| crystal | case | theory | result |
|---|---|---|---|
| gaseous CoCl2(thf) | name: dichloro(tetrahydrofuran)cobalt | ωB97X-D3(BJ) | distance from the cobalt centre to a ligand chlorine atom 2.159 angstrom; r(Co-O) 2.022 angstrom; θ_Cl-Co-Cl 152 deg; Cl-Co-O bond angle (min.) 103 deg; maximum bond angle θ(Cl-Co-O) 105 deg |
| an intermediate of the gas-phase ligand exchange CoCl2 + Al(C2H5)3 → Co(C2H5)Cl + Al(C2H5)2Cl | quartet, with both the old and the new bonds | ωB97X-D3(BJ) | Co–Cl separation for the bond that undergoes scission in the reaction 2.41 angstrom; Mayer bond index of the Co-Cl bond that the reaction cleaves 0.47; Al–C separation for the bond that undergoes scission in the reaction 2.05 angstrom; Mayer bond index of the Al-C bond that the reaction cleaves 0.72; Co–C distance (bond formed in the reaction) 2.27 angstrom; Mayer bond order of the new Co–C bond made by the reaction 0.41 |